| formula | symmetry | case | functional | remark | result |
|---|---|---|---|---|---|
| Hf2ZrCoCu2Al3 | Amm2 | (110) surface, 5.6 Å film | MACE-MPA-0 (machine-learned potential) | - | γ$_{surf}$ 2.01 J/m^2 |
| cubic strontium nickelate | - | neutral vacant nickel site (Vac$_{\mathrm{Ni}}$), vs. pure elements, 40 atoms/cell | DFT (PBEsol) | doubtful | formation energy 4.35 eV |
| NaTaOCl4 | C2/m | sheet, 2 layers | r²SCAN+D3(BJ) | doubtful: the cells may differ in a second way, such as a distortion that only some of them made, so their differences needn't come from the stated change | cleavage energy E$_{cl}$ 0.11 J/m^2 |
| triclinic Mg$_{2}$Hg$_{3}$Zn$_{2}$Te$_{7}$ | P1 | gallium-on-zinc substitution (Ga$_{\mathrm{Zn}}$) (site 1 of 2), substituted fraction x = 1/4 | HSE06 hybrid DFT | doubtful: it includes the strain energy of another functional's geometry | substitution energy E$_{sub}$ 1.18 eV |